{"compound": "chlorine substituting for oxygen in amorphous gallium zinc oxide with Ga:Zn = 1:2", "system": "Fermi level at the conduction band edge, reference states ½Cl2 and ½O2, oxygen site with original nearest neighbors Ga (1.89 Å) and Zn (1.96, 2.01, 2.02 Å)", "method": "HSE06 (relaxed in HSE06)", "remark": "a learned potential made the glass; not checked against measurements; one site in one model", "formation energy of the defect in the +1 charge state [eV]": 1.75}
{"compound": "O vacancy near the interface of amorphous HfO2 on single-layer WSe2", "system": "3-coordinate site (bonded to Hf) in a-HfO2, 2.0 Å away from interface 2, electron chemical potential at the single-layer WSe2 VBM, O2 molecules as reservoir", "method": "r2SCAN+rVV10", "remark": "one site in one model; the defect moves or rebonds away from this site; not checked against measurements", "formation energy, charge state 0 [eV]": 4.33}
{"compound": "CH3CH on Rh(111)", "method": "optB88-vdW//rev-vdW-DF2", "remark": "the same calculation in rev-vdW-DF2 missed its lab check; some starts fell apart, so it may be short-lived", "formation energy relative to CH4(g) and H2(g) [eV]": 1.18}
{"compound": "Ni(Me-amd) adsorbed on Al/Ni-terminated NiAl(110) precovered with 4.3 CN per nm²", "system": "0.94 nm² cell, Me-amd: N,N'-dimethylacetamidinate", "method": "optB88-vdW//rev-vdW-DF2", "remark": "the same calculation in rev-vdW-DF2 missed its lab check on clean surfaces; the surface itself rearranges; the search may have missed a lower arrangement of the layer", "formation energy referenced to solid Ni and gas-phase CH4, NH3 and H2 [eV]": 2.95, "change in adsorbate binding energy from the clean surface (positive = weakened, negative = strengthened) [eV]": -0.72}
{"compound": "Ti(C6H6) adsorbed on the Si-terminated TiSi(210) surface (b < c < a)", "method": "RPBE//rev-vdW-DF2", "remark": "the same calculation in rev-vdW-DF2 missed its lab check", "formation energy, ΔE_form, using solid Ti, CH4 gas and H2 gas as references [eV]": 6.80}
{"compound": "interstitial F in amorphous Ga-Zn-O with an Ga/Zn atomic ratio of 1/5", "system": "site of a threefold-coordinated fluoride anion at charge -1, F–Zn distances of 1.95, 2.02 and 2.21 Å, Fermi energy at the conduction band edge, with respect to ½F2", "method": "HSE06 (relaxed in HSE06)", "remark": "a learned potential made the glass; not checked against measurements; one site in one model", "formation energy of the defect in the -1 charge state [eV]": -3.88}
{"compound": "CH3C(C)CH3 adsorbed on Al/Co-terminated CoAl(110)", "method": "r2SCAN+rVV10//rev-vdW-DF2", "remark": "the same calculation in rev-vdW-DF2 missed its lab check; the slab's lower magnetic state isn't used", "formation energy relative to CH4(g) and H2(g) [eV]": 2.97}
{"compound": "nitrogen substituting for oxygen in amorphous indium gallium zinc oxide (In:Ga:Zn = 5:1:6)", "system": "host O site with Zn/In/Zn/In neighbours originally at 1.99/2.05/2.12/2.31 Å, E_F at CB minimum, w.r.t. ½N2 and ½O2", "method": "HSE06 (relaxed in HSE06)", "remark": "a learned potential made the glass; not checked against measurements, and a related check on crystals missed; one site in one model", "formation energy of the defect in the +1 charge state [eV]": 5.59, "formation energy of the defect in the 0 charge state [eV]": 4.37, "formation energy of the defect in the -1 charge state [eV]": 4.35}